Within rev-vdW-DF2, the band of the antisymmetric N-H stretch of NH2 bonded to Si (2 modes per cell) at the reacting site after the step N-H* + Hf(NEtMe)4 → N-Hf(NEtMe)3* + HNEtMe on β-Si3N4(0001) with 6.0 NH2 and 6.0 NH per nm² (1.5 nm² cell) (remark: such values missed their lab check in r2SCAN+rVV10; the product may have lower forms) is found to have an intensity-weighted mean harmonic frequency of 3475 cm^-1.

Within r2SCAN + a Boltzmann size-effect model, NaCl-type tin arsenide (J ⟂ [110] within the (001) surface plane, single crystal, Fuchs-Sondheimer-type diffuse surfaces with p = 0) (remark: not checked against measurements; its bulk resistivity comes from a calculation that missed its lab check; the phonons aren't converged) is found to have a resistivity of a 5 nm wide square wire at 295 K of 30.4 μΩ cm, a resistivity of a 10 nm wide square wire at 295 K of 19.6 μΩ cm and a resistivity of a 20 nm wide square wire at 295 K of 14.2 μΩ cm.